ScHf4N4 in I4/m, (001) surface, 6.7 Å film / DFT-HSE06 (remark: doubtful: it includes the strain energy of another functional's geometry) / surface formation energy: 1.59 J m⁻²
W2IrPt(110) slab in P4/mmm, 5.8 Å thick / DFT-HSE06 (remark: doubtful: it includes the strain energy of another functional's geometry) / surface formation energy: 3.55 J m⁻²
YLuO3(11-20) slab in R3c, 11.4 Å thick / DFT-r2SCAN / surface formation energy: 1.48 J m⁻²
Ag3Sn(0001) slab in P63/mmc, 9.5 Å thick / r2SCAN+rVV10 (remark: doubtful: it includes the strain energy of another functional's geometry) / surface formation energy: 0.92 J m⁻²
K3ReH6(110) slab in Fm-3m, 9.0 Å thick / PBEsol+SOC (remark: doubtful) / surface formation energy: 0.35 J m⁻²
CsKCd2P2 in P-3m1, (11-20) surface, 8.8 Å film / DFT-HSE06 / surface formation energy: 0.41 J m⁻²
TaNiAl2 in P4/mmm, (110) surface, 8.0 Å film / vdW-DF-C09 (remark: doubtful: it includes the strain energy of another functional's geometry) / surface formation energy: 2.32 J m⁻²
KScS2 in R-3m, (11-20) surface, 3.8 Å film / DFT (LDA) (remark: doubtful: it includes the strain energy of another functional's geometry) / surface formation energy: 0.56 J m⁻²